Computed values

When the (311) face of Ra-Sn compound Ra2Sn (Fm-3m) (slab thickness = 10.2 Å) is calculated with SCAN+rVV10, the density of electronic states g(E) within roughly 0.2 eV on either side of the Fermi level is 0.935 states/eV per atom.
When the Sc-Ru-Au compound Sc5Ru4Au (P4/mmm) is calculated with OFR2, the density of electronic states g(E) within roughly 0.2 eV on either side of the Fermi level is 0.578 states/eV per atom.
We ran vdW-DF2 on the (100) face of Nb-W-Mo compound Nb3W4Mo4 (C2/m) (slab thickness = 14.3 Å) and found that its density of electronic states g(E) within roughly 0.2 eV on either side of the Fermi level is 0.640 states/eV per atom.
We ran GGA-PBEsol on the La-Rh-Cu-In compound La3Rh2CuIn3 (P-62m) and found that its density of electronic states g(E) within roughly 0.2 eV on either side of the Fermi level is 0.711 states/eV per atom, its modulus of rigidity (Hill average) is 36.09 GPa, its aggregate Young's modulus Y (VRH) is 95.28 GPa, its elastic modulus C11 is 126.2 GPa, its elastic modulus C12 is 62.18 GPa and its elastic modulus C13 is 71.22 GPa.